Formula, System, Functional, Result
gaseous As(O)H, name: hydridooxoarsenic, ωB97X-D3(BJ), Hirshfeld charge on the As atom 0.40 e; Hirshfeld charge on the O atom -0.35 e; Hirshfeld charge on the H atom -0.04 e
gaseous AsH2(NMe2), name: (dimethylamino)arsine, ωB97X-D3(BJ), Hirshfeld charge on the As atom 0.17 e; least positive Hirshfeld charge on one lone H on the central As -0.04 e; most positive Hirshfeld charge on one lone H on the central As -0.02 e; Hirshfeld charge on the dimethylamido ligand -0.12 e
gaseous AsCl2(NHtBu)⁻, "doublet, anion of: (tert-butylamino)dichloroarsine", ωB97X-D3(BJ), Hirshfeld charge on the As atom 0.15 e; least positive Hirshfeld charge on one Cl atom -0.52 e; most positive Hirshfeld charge on one Cl atom -0.38 e; Hirshfeld charge on the tert-butylamido ligand -0.25 e; Hirshfeld spin population on the As atom 0.75; lowest Hirshfeld spin population on one Cl atom 0.04
gaseous AsMe2(NHMe)⁺, "doublet, cation of: dimethyl(methylamino)arsine", ωB97X-D3(BJ), Hirshfeld charge on the As atom 0.49 e; Hirshfeld charge on each methyl ligand 0.13 e; Hirshfeld charge on the methylamido ligand 0.24 e; Hirshfeld spin population on the As atom 0.46; Hirshfeld spin population on each methyl ligand 0.09; Hirshfeld spin population on the methylamido ligand 0.37
gaseous AsHCl2⁺, "doublet, cation of: dichloroarsine", ωB97X-D3(BJ), Hirshfeld charge on the As atom 0.60 e; Hirshfeld charge on the H atom 0.11 e; Hirshfeld charge on each Cl atom 0.14 e; Hirshfeld spin population on the As atom 0.56; Hirshfeld spin population on the H atom 0.09; Hirshfeld spin population on each Cl atom 0.17
gaseous AsF4, name: arsenic tetrafluoride, ωB97X-D3(BJ), Hirshfeld charge on the As atom 0.66 e; least positive Hirshfeld charge on one F atom -0.18 e; most positive Hirshfeld charge on one F atom -0.15 e; Hirshfeld spin population on the As atom 0.50; lowest Hirshfeld spin population on one F atom 0.04; highest Hirshfeld spin population on one F atom 0.21
gaseous AsH(CF3)⁻, "singlet, anion of: hydrido(trifluoromethyl)arsenic", ωB97X-D3(BJ), Hirshfeld charge on the As atom -0.52 e; Hirshfeld charge on the H atom -0.08 e; Hirshfeld charge on the trifluoromethyl ligand -0.39 e
gaseous AsCl2(NEt2), name: dichloro(diethylamino)arsine, ωB97X-D3(BJ), Hirshfeld charge on the As atom 0.35 e; least positive Hirshfeld charge on one Cl atom -0.18 e; most positive Hirshfeld charge on one Cl atom -0.15 e; Hirshfeld charge on the diethylamido ligand -0.02 e
gaseous AsH2(NCO), name: (isocyanato)arsine, ωB97X-D3(BJ), Hirshfeld charge on the As atom 0.25 e; Hirshfeld charge on each H atom -0.01 e; Hirshfeld charge on the isocyanato ligand -0.24 e
gaseous AsH3⁺, "doublet, cation of: arsine", ωB97X-D3(BJ), Hirshfeld charge on the As atom 0.66 e; Hirshfeld charge on each H atom 0.11 e; Hirshfeld spin population on the As atom 0.88; Hirshfeld spin population on each H atom 0.04
gaseous AsF, name: arsenic monofluoride, ωB97X-D3(BJ), Hirshfeld charge on the As atom 0.20 e; Hirshfeld charge on the F atom -0.20 e; Hirshfeld spin population on the As atom 1.85; Hirshfeld spin population on the F atom 0.15
gaseous AsEt3, name: triethylarsine, ωB97X-D3(BJ), Hirshfeld charge on the As atom 0.15 e; Hirshfeld charge on each ethyl ligand -0.05 e